LaNiAl3 [#119]
functional: AM05
remark: doubtful: it includes the strain energy of another functional's geometry
formation energy: -0.39 eV per atom

Cu2CdSiSeTe3 [Cm]
functional: BEEF-vdW
formation energy: -0.21 eV per atom

MgHg2S3 [#156]
functional: HSE06
formation energy: -0.69 eV per atom

Ga4NPAs2 [#115]
functional: PET-OMAD-S (machine-learned potential)
formation energy: -0.23 eV per atom

Ca2Pd3Al [#166]
functional: MS-B86bl
formation energy: -0.78 eV per atom

LaHf2Cu3In6 [#12]
functional: PBEsol
formation energy: -0.13 eV per atom

TaRh7 [#225]
functional: PET-MAD-S 1.6 (machine-learned potential)
formation energy: -0.29 eV per atom

Rb2SF4Br2 [#139]
functional: MS2
remark: doubtful: it includes the strain energy of another functional's geometry
formation energy: -1.68 eV per atom

Ti8Pb3Ge [#44]
functional: PBEsol
formation energy: -0.22 eV per atom

HfAlSe [P4/nmm]
functional: optPBE-vdW
formation energy: -0.78 eV per atom

Au2CuAl3 [#164]
functional: LDA
formation energy: -0.27 eV per atom

Cr2Tl [#139]
functional: HSE06
formation energy: 1.30 eV per atom

LaYCu2O4 [#164]
functional: PBEsol
formation energy: -2.33 eV per atom

NaTaSe2 [P-6m2]
functional: optB88-vdW
formation energy: -0.97 eV per atom

Y2PtAg [Amm2]
functional: LDA
remark: doubtful: it includes the strain energy of another functional's geometry
formation energy: -0.77 eV per atom

CdAlAsSe [#160]
functional: MS2
remark: doubtful: it includes the strain energy of another functional's geometry
formation energy: -0.57 eV per atom